{"compound": "Si dangling bond (backed by two Si and one Ge) with added F near the interface of SiO2 on Si0.5Ge0.5(001) strained to Si", "system": "Si₀.₅Ge₀.₅ side of interface 2, d = 0.8 Å", "method": "r²SCAN", "remark": "one site in one model; the site was built around H, so may be tight; a lower structure may be missing; not checked against measurements", "E_bind(F) referenced to F interstitial 8.4 Å deep in Si₀.₅Ge₀.₅, E_F at valence-band maximum of Si₀.₅Ge₀.₅, positive for binding [eV]": 2.79, "binding energy (bound if positive) versus interstitial F at a depth of 8.4 Å in Si₀.₅Ge₀.₅, Fermi energy at mid-gap of Si₀.₅Ge₀.₅ [eV]": 2.84, "dissociation energy to interstitial F 8.4 Å inside the Si₀.₅Ge₀.₅, Fermi level at the bottom of the Si₀.₅Ge₀.₅ conduction band [eV]": 2.42}